Computed values

When a defect-free single crystal of face-centered cubic Cu (tension normal to (114) at 0 K, lateral lattice fixed, no shear, smallest cell so no slip is possible, tensile stress positive) is calculated with RPBE, the normal stress (at 18% strain) is 16.3 GPa, the normal stress (at 21% strain) is 17.2 GPa, the normal stress (at 24% strain) is 17.8 GPa, the normal stress (at 27% strain) is 18.1 GPa, the normal stress (at 30% strain) is 18.1 GPa and the normal stress (at 31.5% strain) is 18.1 GPa.
When the fcc Ag Σ9 (221)/[1$\bar{1}$0] symmetric tilt GB with Ga substituted for Ag (one gallium atom for every 0.51 nm² of grain boundary, elongated normal to it at 0 K with transverse dimensions constrained, 80-site bicrystal of least width 5.8 Å, boundaries separated by 14 Å, strain based on the clean bicrystal's length, positive values tensile) is calculated with DFT-r2SCAN (remark: a rearranged structure's, as it has already given way in part), the normal stress (at 12% strain) is 7.2 GPa, the normal stress (at 15% strain) is 7.8 GPa, the normal stress (at 16.5% strain) is 8.4 GPa and the normal stress (at 17.25% strain) is 8.6 GPa.
We ran DFT-r2SCAN on the (11$\bar{2}$1)[1$\bar{1}$00] symmetric tilt boundary in hexagonal close-packed Ti (stretched perpendicular to the GB plane at 0 K, in-plane lattice parameters fixed, bicrystal of 36 sites, 5.1 Å minimum width, GBs 13 Å apart, energy cutoff of 450 eV, strain measured from the undoped bicrystal length, tension taken as positive) (remark: a lower structure of the boundary may exist; the cell's two boundaries interact) and found that its normal stress (at 18% strain) is 16.8 GPa, its normal stress (at 21% strain) is 17.6 GPa, its normal stress (at 24% strain) is 18.4 GPa, its normal stress (at 24.75% strain) is 17.3 GPa, its normal stress (at 25.5% strain) is 17.5 GPa and its normal stress (at 27% strain) is 17.0 GPa.